Simulation summary

- Hf$_{2}$ZrO [Pnna, No. 52]: PBEsol Debye characteristic temperature from elastic data 357.4 K
- Ni$_{3}$Ga$_{2}$Al [P4/mmm, No. 123], (110) surface plane, 6.1 Å thick layer: PBEsol work function φ 4.8 eV
- molybdenum diphosphide [Cmc2$_{1}$, No. 36], point defect $\mathrm{Br_{P}}$ (4-fold site), sublattice concentration 1/24: r2SCAN cell parameter a 3.184 angstrom, cell parameter along the b axis 11.23 angstrom, unit-cell edge length c 5.019 angstrom, average nearest-neighbor distance at the doped site 2.434 angstrom, change in cell volume per atom 1.379 %
- LaSb$_{2}$O$_{4}$Cl [P4/mmm, No. 123]: PBEsol mean atomic volume 16 Å³/atom
- FeGa [R-3m, No. 166], point defect $\mathrm{Ru_{Fe}}$ (site 1 of 3), sublattice concentration 1/13: PBEsol (remark: doubtful) total magnetization of the cell 22.42 μ_B
- Ag$_{2}$CdSiS$_{4}$ [Pmn2$_{1}$, No. 31], point defect $\mathrm{As_{Cd}}$, sublattice concentration 1/4: r2SCAN energy of substitution 2.8 eV
- InSnSb [P6$_{3}$mc, No. 186], point defect $\mathrm{Mg_{In}}$, 25% Mg doping: r2SCAN-L DOS within ~0.4 eV of E$_{F}$ 0.351 states/eV per atom
- KNaCdPbS$_{4}$ [C2, No. 5]: PBEsol (remark: doubtful: it relaxed to a cell whose proportions differ from the given one's by over 8%) energy at which optical absorption first reaches 10 per micrometre 1.896 eV, optical reflectance for 589 nm light 29.10 %, real part of the complex refractive index at 589 nm 2.902, extinction coefficient k at 589 nm 1.071, real part of the complex refractive index at 193 nm 1.893, extinction coefficient k at 193 nm 1.603